Calculated properties

r2SCAN+rVV10 gives Sb2AsSe2 [C2/m] (at 300 K) a phononic part of the thermal conductivity for heat flow along the crystallographic a axis of 0.79 W/m·K, a κph ∥ b of 3.6 W/m·K and a lattice thermal conductivity along the c axis of 1.0 W/m·K. r2SCAN meta-GGA predicts that Ba₂CaWN₄ [Fddd, No. 70] has a centre of the most intense infrared absorption band of 710 1/cm, an absolute infrared intensity of the most intense band of 2361 km/mol, a total IR intensity of 8427 km/mol and a max. polar LO freq. of 906 1/cm. r2SCAN+U and HSE06 gives LiMnFeF₆ [P321, No. 150] a centre of the most intense infrared absorption band of 468 1/cm, an absolute infrared intensity of the most intense band of 597 km/mol, a total IR intensity of 2845 km/mol and a max. polar LO freq. of 592 1/cm. r2SCAN+rVV10 predicts that Cd₂ZrF₈·6H₂O [C2/c, No. 15] (remark: without LO-TO splitting) has a top zone-centre optical mode of 3478 1/cm.